Calculated properties

HfCaN2 [#166]
functional: r²SCANh
enthalpy of formation: -1.82 eV atom⁻¹

In2S3 [#167]
functional: HSE06 with spin-orbit coupling where it matters, over all directions
electron effective mass m*: 0.11 mₑ

Fe13Mn3 [#38]
functional: r2SCAN
net magnetic moment μ: 2.29 μB per atom

Ru3CeB2 [#191]
functional: r2SCAN
enthalpy of formation: -0.54 eV atom⁻¹